First-principles data

| formula | case | theory | remark | total electron-impact ionization cross section at 70 eV [Å²] | total electron-impact ionization cross section at 100 eV [Å²] | total electron-impact ionization cross section at 200 eV [Å²] | total electron-impact ionization cross section at 500 eV [Å²] | total electron-impact ionization cross section at 1000 eV [Å²] |
|---|---|---|---|---|---|---|---|---|
| gaseous InCl2(OH2) | name: aquadichloroindium | binary-encounter-Bethe (BEB) theory on Hartree-Fock orbitals with an ωB97M-V threshold | not checked against measurements | 12.2 | 11.9 | 9.65 | 5.82 | 3.58 |
| gaseous GeH2Br | name: bromogermyl radical | binary-encounter-Bethe (BEB) theory on Hartree-Fock orbitals with an ωB97M-V threshold | not checked against measurements | 8.36 | 7.71 | 5.65 | 3.11 | 1.83 |
| gaseous Ru(CO)3(PF3) | name: tricarbonyl(trifluorophosphine)ruthenium | binary-encounter-Bethe (BEB) theory on Hartree-Fock orbitals with an ωB97M-V threshold | not checked against measurements; Hartree-Fock's electronic state may differ from DFT's | 16.6 | 17.3 | 15.2 | 9.72 | 6.10 |
| gaseous CuCl(CNMe) | name: chloro(methyl isocyanide)copper | binary-encounter-Bethe (BEB) theory on Hartree-Fock orbitals with an ωB97M-V threshold | not checked against measurements; its ionization threshold is unsure; Hartree-Fock's electronic state may differ from DFT's | 11.6 | 11.7 | 10.1 | 6.48 | 4.11 |
| gaseous GeHBr2 | name: dibromogermyl radical | binary-encounter-Bethe (BEB) theory on Hartree-Fock orbitals with an ωB97M-V threshold | not checked against measurements | 11.5 | 10.7 | 7.89 | 4.37 | 2.59 |
| gaseous As(SiMe3)Cl2 | name: dichloro(trimethylsilyl)arsine | binary-encounter-Bethe (BEB) theory on Hartree-Fock orbitals with an ωB97M-V threshold | not checked against measurements | 21.5 | 20.5 | 15.8 | 8.99 | 5.38 |
| gaseous TeO(OH) | name: hydroxooxotellurium | binary-encounter-Bethe (BEB) theory on Hartree-Fock orbitals with an ωB97M-V threshold | not checked against measurements | 7.14 | 7.08 | 5.78 | 3.48 | 2.13 |
| gaseous BMe2(NHMe) | name: dimethyl(methylamino)borane | binary-encounter-Bethe (BEB) theory on Hartree-Fock orbitals with an ωB97M-V threshold | not checked against measurements | 12.8 | 12.5 | 9.93 | 5.81 | 3.52 |
| gaseous HfCl3(NHtBu) | name: (tert-butylamido)trichlorohafnium | binary-encounter-Bethe (BEB) theory on Hartree-Fock orbitals with an ωB97M-V threshold | not checked against measurements; Hartree-Fock's electronic state may differ from DFT's | 24.6 | 24.0 | 19.0 | 11.1 | 6.73 |
| gaseous GeH3(SH) | name: (sulfanyl)germane | binary-encounter-Bethe (BEB) theory on Hartree-Fock orbitals with an ωB97M-V threshold | not checked against measurements | 8.57 | 7.95 | 5.87 | 3.25 | 1.92 |
| gaseous Ru(OH)4 | name: tetrahydroxoruthenium | binary-encounter-Bethe (BEB) theory on Hartree-Fock orbitals with an ωB97M-V threshold | not checked against measurements; Hartree-Fock's electronic state may differ from DFT's | 11.0 | 11.4 | 9.90 | 6.27 | 3.92 |
| gaseous Co(OH)2 | name: dihydroxocobalt | binary-encounter-Bethe (BEB) theory on Hartree-Fock orbitals with an ωB97M-V threshold | not checked against measurements; Hartree-Fock's electronic state may differ from DFT's | 6.38 | 6.65 | 5.98 | 3.97 | 2.55 |
| gaseous ZnCl2(SMe2) | name: dichloro(dimethyl sulfide)zinc | binary-encounter-Bethe (BEB) theory on Hartree-Fock orbitals with an ωB97M-V threshold | not checked against measurements | 17.6 | 17.1 | 13.6 | 8.18 | 5.04 |
| gaseous MoCl2(OMe) | name: dichloro(methoxo)molybdenum | binary-encounter-Bethe (BEB) theory on Hartree-Fock orbitals with an ωB97M-V threshold | not checked against measurements; Hartree-Fock's electronic state may differ from DFT's | 14.3 | 14.1 | 11.3 | 6.73 | 4.10 |
| gaseous PCl | name: phosphorus monochloride | binary-encounter-Bethe (BEB) theory on Hartree-Fock orbitals with an ωB97M-V threshold | not checked against measurements | 6.84 | 6.40 | 4.78 | 2.67 | 1.59 |
| gaseous MoBr3 | name: molybdenum tribromide | binary-encounter-Bethe (BEB) theory on Hartree-Fock orbitals with an ωB97M-V threshold | not checked against measurements; Hartree-Fock's electronic state may differ from DFT's | 15.7 | 14.9 | 11.4 | 6.50 | 3.89 |
| gaseous IrCl2(OH) | name: dichloro(hydroxo)iridium | binary-encounter-Bethe (BEB) theory on Hartree-Fock orbitals with an ωB97M-V threshold | not checked against measurements; Hartree-Fock's electronic state may differ from DFT's; a ground state's spin is unsure | 12.7 | 12.5 | 10.2 | 6.09 | 3.72 |
| gaseous ReO2Br | name: bromodioxorhenium | binary-encounter-Bethe (BEB) theory on Hartree-Fock orbitals with an ωB97M-V threshold | not checked against measurements; Hartree-Fock's electronic state may differ from DFT's | 9.86 | 9.84 | 8.14 | 4.96 | 3.05 |
| gaseous PH2I | name: iodophosphine | binary-encounter-Bethe (BEB) theory on Hartree-Fock orbitals with an ωB97M-V threshold | not checked against measurements | 9.58 | 8.75 | 6.35 | 3.47 | 2.04 |
| gaseous TeHCl | name: chlorohydridotellurium | binary-encounter-Bethe (BEB) theory on Hartree-Fock orbitals with an ωB97M-V threshold | not checked against measurements | 8.59 | 7.95 | 5.87 | 3.25 | 1.92 |
| gaseous CoOI | name: iodooxocobalt | binary-encounter-Bethe (BEB) theory on Hartree-Fock orbitals with an ωB97M-V threshold | not checked against measurements; its ionization threshold is unsure; Hartree-Fock's electronic state may differ from DFT's | 9.15 | 8.78 | 7.04 | 4.31 | 2.68 |
| gaseous Ta(NtBu)F2 | name: (tert-butylimido)difluorotantalum | binary-encounter-Bethe (BEB) theory on Hartree-Fock orbitals with an ωB97M-V threshold | not checked against measurements; Hartree-Fock's electronic state may differ from DFT's | 17.7 | 17.7 | 14.7 | 8.92 | 5.49 |
| gaseous InCl2(NSi2H6) | name: dichloro(disilylamido)indium | binary-encounter-Bethe (BEB) theory on Hartree-Fock orbitals with an ωB97M-V threshold | not checked against measurements | 18.9 | 18.2 | 14.3 | 8.41 | 5.11 |
| gaseous FeCl2(CO) | name: carbonyldichloroiron | binary-encounter-Bethe (BEB) theory on Hartree-Fock orbitals with an ωB97M-V threshold | not checked against measurements; Hartree-Fock's electronic state may differ from DFT's | 11.7 | 11.6 | 9.48 | 5.79 | 3.59 |